First-principles data

[HSE] AgBiW2O8 in No. 82, (112) slab, O-terminated, with 2 O beneath, from the bulk band edges: ionization energy = 7.86 eV
[HSE] Sr2SnO4 in P42/ncm, (001) surface, ending in 2 O over 2 Sr, from the bulk band edges: ionization energy = 5.32 eV
[HSE] wurtzite-derived ZnTiN2, (110) slab, TiN-terminated, with N beneath, from the bulk band edges: ionization energy = 5.55 eV
[r²SCAN] β-AgGaO2, (010) slab, O-terminated, with AgGa beneath, from the bulk band edges: ionization energy = 6.59 eV
[r²SCAN] monoclinic Cu2SiS3, (201) slab, S-terminated, with Si (out of SiS), S (out of CuS) and Cu beneath, from the bulk band edges: ionization energy = 5.18 eV
[r²SCAN] TiO(SO4) in No. 15, (021) slab, terminated by half a plane of O, with S, 2 O (out of O2S), half a plane of O, O, Ti (out of TiO) and TiO2 beneath, from the bulk band edges: ionization energy = 9.23 eV
[HSE] painite (CaAl9ZrO15(BO3)), (11-20) slab, terminated by half a plane of Ca2Zr2B2, with O beneath, from the bulk band edges: ionization energy = 7.33 eV
[r2SCAN+rVV10] ordered Ba0.5Sr0.5Te0.5Se0.5 in No. 160, (10-11) slab, terminated by half a plane of Te, with Sr beneath, from the bulk band edges: ionization energy = 5.39 eV
[HSE] SbAsSe3 in No. 11, (012) slab, Se-terminated, with Se and Sb beneath, from the bulk band edges: ionization energy = 5.32 eV
[HSE] C14H8N2O6U in No. 2, (01-2) slab, O-terminated, with H beneath, from the bulk band edges: ionization energy = 6.81 eV
[r²SCAN] La3NbO7 in No. 62, (100) slab, terminated by half a plane of O, with LaNb, half a plane of O, La4O6 and 4 O beneath, from the bulk band edges: ionization energy = 5.63 eV
[HSE] Cd2SnSiP4 in I-4, (001) surface, ending in half a plane of CdSn over 2 P, from the bulk band edges: ionization energy = 4.75 eV
[r²SCAN] GaO in No. 44, (110) slab, O-terminated, with Ga beneath, from the bulk band edges: ionization energy = 5.75 eV
[r²SCAN] ordered AgCd0.5Zn1.5GaS4 in No. 1, (001) slab, S-terminated, with 2 Zn beneath, from the bulk band edges: ionization energy = 6.32 eV
[HSE] Sr3Si4P6 in P21/m, (10-1) surface, ending in SrSi over 2 P, from the bulk band edges: ionization energy = 3.25 eV
[r²SCAN] Sr6HfO8 in No. 225, (210) slab, O-terminated, with 2 Sr (out of Sr4O2) and O beneath, from the bulk band edges: ionization energy = 4.12 eV
[HSE] defect chalcopyrite CdGa2Se4 in I-4, (100) surface, ending in Se over Se and CdGa2, from the bulk band edges: ionization energy = 7.08 eV
[HSE] CsSr2Nb3O10 in No. 123, (101) slab, terminated by half a plane of O, with O and Sr beneath, from the bulk band edges: ionization energy = 6.67 eV
[HSE] NiCr2Se4 in C2/m, (40-1) surface, ending in Se over Cr, Se and Ni, from the bulk band edges: ionization energy = 6.05 eV
[r²SCAN] tetragonal Mg2CoH5, (100) slab, terminated by 2 H, with Mg2CoH beneath, from the bulk band edges: ionization energy = 3.89 eV
[HSE] BaP10 in No. 36, (011) slab, terminated by 2 P, with 2 P and Ba beneath, from the bulk band edges: ionization energy = 5.19 eV
[HSE] Na4Be2SnSi6O18·2H2O in No. 15, (100) slab, terminated by half a plane of Be, with 2 O beneath, from the bulk band edges: ionization energy = 8.07 eV
[r2SCAN+U] TaVO4 in No. 13, (001) slab, terminated by 2 O, with TaV beneath, from the bulk band edges: ionization energy = 5.92 eV
[HSE] AgInSeS in No. 9, (110) slab, Se-terminated, with In beneath, from the bulk band edges: ionization energy = 6.09 eV